DFT results

Na3AlTe3 [Cmce] by HSE -> calculated bandgap energy 3.21 eV
AgInSnSe2S2 [#74] by DD-r²SCANH with spin-orbit coupling -> calculated bandgap energy 1.22 eV
Sr2CaHgMo4O16 [#81] by HSE -> calculated bandgap energy 3.49 eV
Ba2BiI [C2/c] by r²SCAN+rVV10 -> calculated bandgap energy 0.97 eV
LiGdHg10Se4S8 [#1] by HSE -> calculated bandgap energy 1.05 eV
RbHfAsSe [#160] by HSE -> calculated bandgap energy 1.10 eV
Cs2LiAlAs2 [#64] by optB86b-vdW -> calculated bandgap energy 1.32 eV
CaCd(AsO4)(OH) [#58] by HSE -> calculated bandgap energy 4.29 eV
KHf3V8O24 [#1] by HSE -> calculated bandgap energy 2.28 eV
TbIrSe3 [#62] by r²SCAN+rVV10 (remark: 4f levels left out) -> calculated bandgap energy 0.46 eV
Bi4Ta2O11 [#2] by HSE -> calculated bandgap energy 4.10 eV
Zn11SnTe8Se4 [P1] by HSE -> calculated bandgap energy 1.21 eV
Pt3AgSn6 [#139] by r²SCAN -> calculated bandgap energy 0.00 eV
NaLiBe3O4 [#12] by DD-RSH-CAM -> calculated bandgap energy 9.29 eV
Ta3Se [#130] by r²SCAN+rVV10 -> calculated bandgap energy 0.00 eV
Cs17Pr18CuS36 [Amm2] by HSEsol (remark: 4f levels left out) -> calculated bandgap energy 2.98 eV
Ti7O11N2 [#12] by HSE -> calculated bandgap energy 2.44 eV
ordered Hf0.5Zr0.5OS [#51] by HSE -> calculated bandgap energy 1.77 eV
AuSc18Ga5O36 [#2], start: r²SCAN by GW (G0W0 from r²SCAN) -> calculated bandgap energy 3.61 eV
ordered Hg0.5Cd0.25Zn0.25S [#81] by DD-r²SCANH with spin-orbit coupling -> calculated bandgap energy 1.27 eV
Cs2Th2Se5 [#36] by HSE -> calculated bandgap energy 2.88 eV
ZnRh2Se4 [#227] by r²SCAN -> calculated bandgap energy 0.66 eV
Al5Si4C4N5 [#36] by HSE -> calculated bandgap energy 3.56 eV
CuGaSe2 [P2/m] by HSE -> calculated bandgap energy 1.37 eV; vs observed: CuGaSe2 (chalcopyrite, I-42d): band gap 1.7 eV